First-principles data

formula  symmetry  case  functional  remark  result
LaNb2Ru3  P4/mmm  -  SOGGA  -  N(E) within ~0.4 eV of EF 0.681 states/eV per atom
VPt3  Pm-3m  +2% uniaxial strain along [111]  MN15-L  doubtful  ⟨vF⟩ 2.936 10⁵ m/s
rhombohedral Sc3InGaN5  R3m, no. 160  -  PET-OMAD-S (machine-learned potential)  -  VRH shear modulus G 97.87 GPa; VRH-averaged elastic modulus E 251.7 GPa; elastic stiffness coefficient c11 368.7 GPa; elastic stiffness coefficient c12 130.0 GPa; elastic stiffness coefficient c13 99.17 GPa; elastic stiffness coefficient c33 369.9 GPa
monoclinic Sr2Ca2Mg2P2BiSb  Cm, no. 8  -  DFT-LDA  -  effective mass of electrons 0.28 m_e
rhombohedral Ba2CuO2F  R-3m, no. 166  -  DFT (PBEsol)  -  elastic stiffness coefficient c33 50.95 GPa; elastic stiffness coefficient c44 13.22 GPa; ν_VRH 0.378; speed of sound (longitudinal, polycrystalline) 3.656 km/s; transverse elastic wave velocity in the polycrystal 1.617 km/s; Debye temperature from elastic constants 196.8 K
HfSi4C3Ge2  Cm  -  DFT (PBEsol)  -  formation enthalpy 0.15 eV per atom
tetragonal Ba2SrCaAg  P4/mmm, no. 123  -  HISS+SOC  -  N(E) within ~0.2 eV of EF 0.964 states/eV per atom
orthorhombic Na4BrCl3  Amm2, no. 38  -  DFT (PBEsol)  -  calculated lowest direct band-gap energy E_dir 4.416 eV
rhombohedral CaAsS3  R-3, no. 148  -  rVV10  -  mh* (harmonic average over directions) 1.662 m_e; VRH shear modulus G 14.97 GPa; VRH-averaged elastic modulus E 37.63 GPa; elastic stiffness coefficient c11 68.28 GPa; elastic stiffness coefficient c12 20.95 GPa; elastic stiffness coefficient c13 10.67 GPa
SrCuIn  C2/m  -  DFT (PBEsol)  -  calculated energy band gap 0.00 eV
InO  I4/mmm  -1% biaxial strain in the (001) plane  r2SCAN meta-GGA  -  atomic volume 18.1 Å^3/atom
trigonal La6Cu2SiGeSe14  P3, no. 143  -  PET-MAD-S 1.6 (machine-learned potential)  -  atomic volume 25.8 Å^3/atom
triclinic As4O2Se3S  P1, no. 1  -  r2SCAN+D3(BJ)  -  mh* (harmonic average over directions) 0.319 m_e; highest Gamma-point phonon wavenumber of the calculated cell 738.2 cm⁻¹
orthorhombic MgSiAsP  I2_12_12_1, no. 24  -  SCAN+rVV10  -  effective mass of electrons 0.34 m_e
trigonal Ga3As2Sb  P31m, no. 157  -  PET-OMat-S (machine-learned potential)  -  atomic volume 25.8 Å^3/atom
cubic TaNi4Cu  F-43m, no. 216  -  WC  -  N(E) within ~0.2 eV of EF 0.676 states/eV per atom